Formula	Method	Remark	Result
a-As–Se (35 at.% As and 65 at.% Se)	r2SCAN with HSE06's shift	a learned potential made the glass; this method failed a lab check: Tauc gap, between like materials	calculated Tauc gap 1.57 eV
amorphous Si55Ge40Ti5 oxide	r2SCAN with HSE06's shift	a learned potential made the glass	calculated Tauc gap 5.09 eV; index of refraction at 633 nm 1.576
a-SnSiInMgOx (Sn:Si:In:Mg = 35:30:20:15)	r2SCAN with HSE06's shift	a learned potential made the glass	calculated Tauc gap 3.21 eV; index of refraction at 633 nm 1.844
a-HfAlGeOx (Hf:Al:Ge = 59:28:13)	r2SCAN with HSE06's shift	a learned potential made the glass	calculated Tauc gap 5.56 eV; index of refraction at 633 nm 1.938
a-HfBaAlOx (Hf:Ba:Al = 52:32:16)	r2SCAN with HSE06's shift	a learned potential made the glass	calculated Tauc gap 5.56 eV; index of refraction at 633 nm 1.896
amorphous Al54Hf24Zr22 oxide	r2SCAN with HSE06's shift	a learned potential made the glass	calculated Tauc gap 5.58 eV; index of refraction at 633 nm 1.915
amorphous As40Se40Te20	r2SCAN with HSE06's shift	a learned potential made the glass; this method failed a lab check: Tauc gap, between like materials	calculated Tauc gap 1.12 eV
a-Ge–Te–Se (22 at.% Ge, 31 at.% Te and 47 at.% Se)	r2SCAN with HSE06's shift	a learned potential made the glass; this method failed a lab check: Tauc gap, between like materials	calculated Tauc gap 1.08 eV